MACE-MPA-0 (machine-learned potential) run on (101)-oriented tetragonal Ru5NbTi4 surface (space group P4/m), 11.2 Å thick layer finished: surface energy = 2.5 J/m2
DFT-LDA run on trigonal SnCd2Se3 (space group P-3m1) (remark: doubtful) finished: density of states within about 0.4 eV of the Fermi level = 0.104 states/eV per atom
PET-MAD-S 1.6 (machine-learned potential) run on TiN, neutral N self-interstitial (N_i), Ti-rich limit, 54-atom supercell finished: formation energy = 8.2 eV
GGA-PBEsol run on rhombohedral NbHfC2 (space group R-3m) finished: density of states within about 0.4 eV of the Fermi level = 0.300 states/eV per atom
PW91 run on tetragonal Ni2CaAs2 (space group I4/mmm) finished: density of states within about 0.2 eV of the Fermi level = 0.517 states/eV per atom
GGA-PBE run on GaP finished: lattice constant a = 5.503 Å, density = 4.013 g/cm³, mean distance to the nearest neighbour = 2.383 Å, mean distance from Ga to its 4 nearest neighbours = 2.383 Å; vs experimental value: a = 5.448 Å (zincblende, X-ray powder diffraction), density = 4.13 g/cm³ (theoretical density)
WC run on double perovskite MoZnBa2O6 (remark: doubtful: it includes the strain energy of another functional's geometry) finished: formation energy = -2.5 eV/atom
PBE+D3(BJ) run on trigonal Sn2TiS2Se4 (space group P3m1), Nb-on-Sn substitution (NbSn) (next to 6 S), with 25% niobium finished: lattice constant a = 3.613 Å, lattice constant c = 17.69 Å, mean distance from the doped site to its 6 nearest neighbours = 2.524 Å, change in volume per atom = -3.075 %
GGA-PBE run on (001)-oriented B1 ScN surface, 20.1 Å thick layer finished: work function = 3.6 eV
HSE06+D3(BJ) run on orthorhombic In3P2As (space group C2221) finished: calculated band gap = 0.8 eV
GGA-PBE run on α-Ge3N4, neutral missing N atom (VN) (site 4 of 4), 28-atom supercell (remark: doubtful: the moment doesn't fit the electron count, so bands are partly filled on this k-mesh) finished: net spin moment of the cell = 0.552 μB, largest spin moment on one atom = 0.045 μB
GGA-PBE run on (100)-oriented rutile GeO2 surface (space group P42/mnm), 4.4 Å thick layer finished: ionization energy = 8.6 eV